Computed values

Q: What does DFT-PBEsol give for ZrMo2B4 in Immm, No. 71?
A: The E_f is -0.72 eV atom⁻¹.

Q: What does vdW-DF2 give for a neutral In-on-As antisite (site 1 of 5) in In4Al2As5Sb in P3m1 (36-atom cell, from the pure elements) (remark: doubtful: it includes the strain energy of another functional's geometry)?
A: The formation energy E_f is 2.77 eV.

Task: estimate the DFT-r2SCAN result for the (10-10) face of CaMgAl in P-62m, No. 189 (13.5 Å thick layer).
Answer: ⟨d_NN⟩ 3.000 Å, film thickness t from the outermost nuclear positions 12.28 Å and shortest interatomic contact 2.867 Å

Q: What does DFT-r2SCAN give for RhNiSi3Ge in Pm, No. 6?
A: The near-Fermi-level density of states (DOS, window half-width ≈ 0.4 eV) is 0.220 states/eV per atom and the alloy formation enthalpy from the R-3m parent compounds RhNiSi4 and RhNiGe4 is 20.72 meV/atom.

Task: estimate the DFT-r2SCAN result for Mg4Sc4CoNi in Cmmm, No. 65.
Answer: near-Fermi-level density of states (DOS, window half-width ≈ 0.4 eV) 0.565 states/eV per atom and spin polarization near E_F -5.60 %

Task: estimate the PBEsol+SOC result for the (010) face of fergusonite CeNbO4 (5.6 Å thick layer).
Answer: work function φ 3.76 eV

Q: What does sX-LDA give for V_Se^0 (site 1 of 2) in Zn8S5Se2Te in P3m1, No. 156 (48-atom supercell)?
A: The calculated largest spacing between adjacent energy levels near the Fermi level is 0.790 eV and the calculated E_gap (HOMO-LUMO) is 0.790 eV.

Task: estimate the DFT-HSE06 result for the (110) surface of Rb4Hg2O in C2/m (12.4 Å film).
Answer: near-Fermi-level density of states (DOS, window half-width ≈ 0.2 eV) 0.381 states/eV per atom